Simulation summary

* orthorhombic ScHfNi (001) (Pnma), t_film = 11.4 Å: DFT (r2SCAN) average DOS within approximately ±0.2 eV of the Fermi level 0.817 states/eV per atom
* SrIn5 (Cmmm): r²SCAN+SOC average DOS within approximately ±0.2 eV of the Fermi level 0.362 states/eV per atom
* Fe4CoPt3 (I4/mmm), (100) surface, 9.4 Å film: DFT (PBEsol) average DOS within approximately ±0.2 eV of the Fermi level 0.953 states/eV per atom, spin polarization near the Fermi level -56.69 %, maximum spin magnetic moment on a single atom 3.050 μ_B
* monoclinic ordered InAs0.5Sb0.5 (100) (C2/m), t_film = 13.5 Å: hybrid DFT (HSE06) average DOS within approximately ±0.2 eV of the Fermi level 0.410 states/eV per atom
* cubic BaSrPdAg (110) (F-43m), t_film = 13.5 Å: DFT (PBEsol) average DOS within approximately ±0.2 eV of the Fermi level 0.612 states/eV per atom
* tetragonal Hf4VC5 (I4/mmm): DFT (PBEsol) average DOS within approximately ±0.2 eV of the Fermi level 0.292 states/eV per atom, G_VRH 190.8 GPa, Hill-averaged Young's modulus 457.9 GPa, single-crystal elastic constant C11 499.3 GPa, single-crystal elastic constant C12 154.1 GPa, single-crystal elastic constant C13 104.2 GPa
* Zn2ZrGe2 (Cmcm), (001) surface, 7.6 Å film: DFT (PBEsol) average DOS within approximately ±0.2 eV of the Fermi level 0.436 states/eV per atom
* trigonal V2CoNi2Si4 (P3m1): BLYP average DOS within approximately ±0.2 eV of the Fermi level 0.560 states/eV per atom, spin polarization near the Fermi level 54.09 %, maximum spin magnetic moment on a single atom 0.681 μ_B
* Sr (Im-3m): DFT (r2SCAN) average DOS within approximately ±0.2 eV of the Fermi level 1.563 states/eV per atom, average vF 2.863 10⁵ m/s
* tetragonal Ni5Ga2Si (100) (I4/mmm), t_film = 5.4 Å: hybrid DFT (HSE06) average DOS within approximately ±0.2 eV of the Fermi level 0.434 states/eV per atom
* tetragonal Fe4Pd5 (110) (I4/mmm), t_film = 11.3 Å: hybrid DFT (HSE06) (remark: doubtful: the cells may be in different spin or electronic states, so their differences needn't come from the stated change) average DOS within approximately ±0.2 eV of the Fermi level 0.299 states/eV per atom, spin polarization near the Fermi level -17.11 %, maximum spin magnetic moment on a single atom 3.565 μ_B
* cubic TaPtCuZn (110) (F-43m), t_film = 13.0 Å: OFR2 average DOS within approximately ±0.2 eV of the Fermi level 0.597 states/eV per atom
* tetragonal RhNi3 (I4/mmm): optB86b-vdW average DOS within approximately ±0.2 eV of the Fermi level 1.494 states/eV per atom, average vF 2.301 10⁵ m/s, spin polarization near the Fermi level -30.45 %, maximum spin magnetic moment on a single atom 0.672 μ_B
* tetragonal ordered Mg2.5Zn0.5Ag2 (P4/mmm): r²SCAN+rVV10 average DOS within approximately ±0.2 eV of the Fermi level 0.237 states/eV per atom
* orthorhombic Au2Al (Cmc21): DFT (PBEsol) average DOS within approximately ±0.2 eV of the Fermi level 0.273 states/eV per atom
* orthorhombic CrRh2 (001) (Cmcm), t_film = 10.5 Å: hybrid DFT (HSE06) average DOS within approximately ±0.2 eV of the Fermi level 0.835 states/eV per atom
* Pd3Au4Cu (C2/m), (010) surface, 6.0 Å film: DFT (PBEsol) (remark: doubtful) average DOS within approximately ±0.2 eV of the Fermi level 0.782 states/eV per atom
* tetragonal YRu2Ge2 (100) (I4/mmm), t_film = 6.3 Å: DFT (PBEsol) average DOS within approximately ±0.2 eV of the Fermi level 0.727 states/eV per atom
* ZrPdIn2 (P4/mmm): MVS average DOS within approximately ±0.2 eV of the Fermi level 0.382 states/eV per atom, average vF 6.074 10⁵ m/s
* tetragonal Ti5AuIn4 (101) (P4/mmm), t_film = 11.7 Å: OFR2 average DOS within approximately ±0.2 eV of the Fermi level 0.987 states/eV per atom
* CoPt2 (Cmcm), (001) surface, 3.8 Å film: DFT-LDA average DOS within approximately ±0.2 eV of the Fermi level 1.753 states/eV per atom, spin polarization near the Fermi level -52.46 %, maximum spin magnetic moment on a single atom 1.998 μ_B
* tetragonal Co2Ni3 (101) (I4/mmm), t_film = 9.7 Å: r²SCAN+rVV10 average DOS within approximately ±0.2 eV of the Fermi level 0.839 states/eV per atom, spin polarization near the Fermi level -63.47 %, maximum spin magnetic moment on a single atom 2.099 μ_B
* Pt5Cu4 (I4/mmm): r²SCAN+D3(BJ)-ATM average DOS within approximately ±0.2 eV of the Fermi level 0.837 states/eV per atom
* Mg2Ir3Sb, (10-10)-oriented film, ~8 Å thick, indexed on the ordered crystal's axes, outermost Mg replaced by In: optB88-vdW average DOS within approximately ±0.2 eV of the Fermi level 0.384 states/eV per atom
* orthorhombic Mo3CrC4 (Imm2): DFT (PBEsol) average DOS within approximately ±0.2 eV of the Fermi level 0.257 states/eV per atom
* MgNi2Al (P4/mmm): hybrid DFT (HSE06) average DOS within approximately ±0.2 eV of the Fermi level 0.399 states/eV per atom, average vF 6.485 10⁵ m/s
* cubic Ni8N (111) (Fm-3m), t_film = 16.4 Å: hybrid DFT (HSE06) (remark: doubtful: the cells may be in different spin or electronic states, so their differences needn't come from the stated change) average DOS within approximately ±0.2 eV of the Fermi level 0.176 states/eV per atom, spin polarization near the Fermi level -24.97 %
* cubic Mg2NiAg (110) (Fm-3m), t_film = 8.9 Å: hybrid DFT (HSE06) average DOS within approximately ±0.2 eV of the Fermi level 0.341 states/eV per atom
* tetragonal WIr2Al (110) (P4/mmm), t_film = 8.0 Å: hybrid DFT (HSE06) average DOS within approximately ±0.2 eV of the Fermi level 0.464 states/eV per atom
* CaAuIn (Pnma), (100) surface, 10.9 Å film: v2-sregTM average DOS within approximately ±0.2 eV of the Fermi level 0.515 states/eV per atom
* V4AuC2S (P-6m2), (11-20) surface, 7.5 Å film: DFT (PBEsol) average DOS within approximately ±0.2 eV of the Fermi level 0.854 states/eV per atom
* orthorhombic BaPtAl2 (001) (Cmcm), t_film = 14.6 Å: HSE12s average DOS within approximately ±0.2 eV of the Fermi level 0.501 states/eV per atom